| Compound | System | Method | Remark | Barrier height from the separately adsorbed reactants [eV] |
|---|---|---|---|---|
| reaction Ru(tmm)(CO)3* + O* → Ru(CO)3* + CH2C(CH2)CH2O* on Ru(0001) precovered with 5.0 O per nm² | 1.59 nm² cell, tmm: trimethylenemethane | RPBE//rev-vdW-DF2 | the barrier may be too low, as DFT didn't follow the whole path; DFT didn't follow the whole path; the saddle is mainly another motion than the bond's breaking | 1.66 |
| MoO2Br2* + B* -> MoO2Br* + BBr* on Mo (110) | - | RPBE//rev-vdW-DF2 | - | 1.04 |